[LAK] AgBGeO4(100) slab (I-4), 12.1 Å thick film: calculated smallest direct gap = 2.115 eV
[r2SCAN meta-GGA] Y3Pd2Zn(10-10) slab (P-3m1), 8.5 Å thick film: calculated band-gap energy = 0.0 eV
[DFT (PBEsol)] Ti2Cu3Al (Cmmm), (100) surface, 6.2 Å film: density of electronic states g(E) within roughly 0.2 eV on either side of the Fermi level = 0.975 states/eV per atom, spin polarization near EF = 22.04 %, maximum spin magnetic moment on a single atom = 0.640 μ_B
[SevenNet-0 (machine-learned potential)] Ti4Mn3Pd (P4/mmm): mean atomic volume = 14 Å3/atom
[DFT (PBEsol)] Zr3RuO(110) slab (Cmcm), 12.6 Å thick film: work function = 3.3 eV
[AM05] AlB2-type ScB2 (P6/mmm), Ba substituting for Sc, 1 in 8 (remark: doubtful: it includes the strain energy of another functional's geometry): substitutional energy = 7.3 eV
[r2SCAN meta-GGA] Zr2CoZn (P4/mmm), Ti substituting for Zr, 1 in 16: substitutional energy = 0.2 eV
[DFT (PBEsol)] alamosite (lead(II) metasilicate), neutral native O interstitial (O_i), 60-atom cell, μi = μi(pure element): formation enthalpy = 1.4 eV
[WC] SnGeSe4 (P1) (remark: doubtful: it includes the strain energy of another functional's geometry): formation energy from the elements = -0.2 eV/atom
[LAK] Mg2Si (Fm-3m), neutral Mg-on-Si antisite, 48-atom cell (remark: doubtful: the moment doesn't fit the electron count, so bands are partly filled on this k-mesh): net spin magnetisation per cell = 0.887 μ_B, maximum spin magnetic moment on a single atom = 0.043 μ_B
[r²SCAN+D3(BJ)-ATM] Ba2LaTaO6 (C2/m), substitutional Mo impurity at the Ta site (MoTa), 1 of 4 replaced: net spin magnetisation per cell = 1 μ_B, maximum spin magnetic moment on a single atom = 0.573 μ_B
[DFT (PBEsol)] Sr3Au2Sn (P4/mmm): mean atomic volume = 28 Å3/atom
[r2SCAN meta-GGA] NaCN4H3O (Pmma), sheet, 2 layers (remark: doubtful): hole effective mass (harmonic mean over directions) = 2.229 mₑ
[HISS] Sr3In2Sn2 (Immm), Ge substituting for Sn, 1 in 10: density of electronic states g(E) within roughly 0.4 eV on either side of the Fermi level = 0.257 states/eV per atom
[DFT (PBEsol)] Al8P7As (Pm), Cd substituting for Al (site 7 of 8), 1 in 32: calculated max. energy gap near EF = 1.273 eV, calculated E_LUMO − E_HOMO = 0.000 eV
[rVV10] WMo2S3Te3 (Cm), ultrathin sheet, layer count 2: calculated band-gap energy = 0.0 eV